[r²SCAN+rVV10] Ti2AuZnSb3 (space group Cm): ΔHf = -0.36 eV atom⁻¹
[DFT (r2SCAN)] Fe-Pd-Be compound FePd7Be8 (space group Fd-3m, cubic): ΔHf = -0.49 eV atom⁻¹
[r²SCAN+U+rVV10] tin vanadium oxide SnVO2 (space group P-1, triclinic): ΔHf = -1.89 eV atom⁻¹
[r²SCAN+U] praseodymium europium titanium oxide PrEuTiO4 (space group P21/c, monoclinic): ΔHf = -3.35 eV atom⁻¹
[DFT (r2SCAN)] copper silicide Cu4Si3 (space group I-4m2, tetragonal): ΔHf = 0.00 eV atom⁻¹
[DFT (r2SCAN)] Sr2CoPd2Si (space group C2/m): ΔHf = -0.38 eV atom⁻¹
[r²SCAN+rVV10] BiInNbTe5 (space group P-1): ΔHf = -0.39 eV atom⁻¹
[hybrid DFT (HSE06)] erbium manganese oxide ErMnO3 (space group Pnma, orthorhombic): ΔHf = -2.87 eV atom⁻¹
[r²SCAN+rVV10] TiP3N6 (space group C2/c, monoclinic): ΔHf = -0.77 eV atom⁻¹
[r²SCAN+rVV10] VBSeS3 (space group P-1): ΔHf = -0.59 eV atom⁻¹
[DFT (r2SCAN)] Be2B2O5 (space group Cmc21, orthorhombic): ΔHf = -2.68 eV atom⁻¹
[DFT (r2SCAN)] fcc Ta: ΔHf = 0.24 eV atom⁻¹